Q: What does r²SCAN give for the (001) surface of HfCu2 in I4/mmm?
A: The electron work function is 4.79 eV.

Q: What does r²SCAN give for MgPt₅P(113) in P4/mmm, no. 123?
A: The electron work function is 5.14 eV.

Q: What does r²SCAN give for the (101) surface of Pd13B2 in P-1?
A: The electron work function is 4.59 eV.

Q: What does r²SCAN give for the (110) surface of RuZn4 in I4/m?
A: The electron work function is 3.55 eV.

Task: estimate the r2SCAN+rVV10 result for the (001) surface of YB2C2 in P4/mbm.
Answer: electron work function 3.36 eV

Q: What does r²SCAN give for Hg(101̄1) in R3̄m, no. 166?
A: The electron work function is 4.09 eV.
In the lab, Hg (solid, R-3m) shows a work function of 4.46 eV (polycrystal, 173 K, photoemission).

Q: What does r²SCAN give for Ti₃MoIr₂(101̄1) in P3̄m1, no. 164?
A: The electron work function is 3.78 eV.

Task: estimate the r²SCAN result for MgNiSi₂(101̄) in P2₁/m, no. 11 (no spin).
Answer: electron work function 3.90 eV

Task: estimate the r2SCAN+rVV10 result for the (10-10) surface of BaPt in P63/mmc.
Answer: electron work function 1.98 eV

Task: estimate the r2SCAN+rVV10 result for the (010) surface of ZrAsS in Immm.
Answer: electron work function 4.90 eV

Task: estimate the r²SCAN result for Lu₄InN₃(101̄2) in P6₃/mmc, no. 194.
Answer: electron work function 3.03 eV

Task: estimate the r²SCAN result for Ti₂W₂C₃(101̄7) in R3̄m, no. 166.
Answer: electron work function 4.09 eV

Task: estimate the r²SCAN result for the (013) surface of HfVTc in Imma.
Answer: electron work function 3.86 eV

Q: What does r²SCAN give for HfZrTc₂(310) in Fm3̄m, no. 225?
A: The electron work function is 3.74 eV.

Task: estimate the r²SCAN result for Zr₅N₂(211̄) in C2/c, no. 15.
Answer: electron work function 3.10 eV

Task: estimate the r2SCAN+rVV10 result for ZrSi2-type HfSi₂(001).
Answer: electron work function 4.41 eV
Experimentally, HfSi2 (Cmcm) has a work function of 4.51 eV (298 K).

Q: What does r2SCAN+rVV10 give for the (100) surface of AgSbSe in C2/m?
A: The electron work function is 4.71 eV.

Q: What does r²SCAN give for Sc₄Se₂S₃(201) in C2/m, no. 12?
A: The electron work function is 3.74 eV.

Q: What does r²SCAN give for Ni₅B₂(310) in C2/c, no. 15 (no spin)?
A: The electron work function is 5.09 eV.

Task: estimate the r²SCAN result for Ir₃Ge₄(310) in C2/m, no. 12.
Answer: electron work function 4.73 eV

Task: estimate the r²SCAN result for Mg₂Ir(001) in I4/mmm, no. 139.
Answer: electron work function 3.15 eV

Task: estimate the GGA-PBEsol result for Ti₂WSi₂(111) in P4/mbm, no. 127.
Answer: electron work function 4.44 eV

Task: estimate the r²SCAN result for the (010) surface of Ca2AlGe2 in Ibam.
Answer: electron work function 3.30 eV

Q: What does r²SCAN give for Au₃Sb(011) in Pmmn, no. 59?
A: The electron work function is 4.79 eV.